Calculated properties

According to GAM, Ba2FeTaO6 (P4/mmm) (+1.6% biaxial strain in the (001) plane) (remark: not the ground state) has a density of states within about 0.2 eV of the Fermi level of 0.174 states/eV per atom, a spin polarisation near the Fermi level of -71.07 %, a largest spin moment on one atom of 3.887 μB, an energy relative to the unstrained cell of 5.025 meV/atom and a mean in-plane stress, positive in tension of 3.731 GPa.